- GaAl<sub>4</sub>P<sub>5</sub>(1 0 0) surface (space group I-4, tetragonal), d<sub>slab</sub> = 8.6 Å: PBEsol mean distance to the nearest neighbour 2.316 Å, distance between the film's outermost nuclei 7.883 Å, shortest distance between two atoms 2.293 Å
- titanium disulphide (space group P-3m1, trigonal), 2D form, 1 ML: PBE+D3(BJ) mean distance to the nearest neighbour 2.417 Å, height between the outermost atoms 2.872 Å, lattice constant a 3.368 Å